First-principles data

When the reaction AlH2(Cp)* → AlH(Cp)* + H* on Al-terminated Ni2Al3(10-11) is calculated with harmonic transition-state theory on optB88-vdW//rev-vdW-DF2 (remark: the same calculation in rev-vdW-DF2 missed its lab check on barriers), the log10 of the site-normalized backward rate constant in s⁻¹ at unit coverages, 300 °C is 8.5 and the log10 of the fraction of gas-phase collisions with the surface that lead to reaction at 300 °C is 0.0.

When Ti(CH3)Cl* → Ti(CH3)* + Cl* on Al3Ti(110), Al-terminated, 5.7 Al(CH3) nm⁻² precoverage (1.4 nm² cell) is calculated with harmonic transition-state theory on rev-vdW-DF2 (remark: this method missed its lab check on clean surfaces' barriers; an adsorbed state may be short-lived; the layer has a lower arrangement that the search missed; the barrier may be too high, as the path starts above the reactants' lowest state; the layer rearranges into a higher form than its reference, and a lower one may exist; the search may have missed a lower arrangement of the layer), the log10 of the site-normalized backward rate constant in s⁻¹ at unit coverages, 300 °C is 6.1.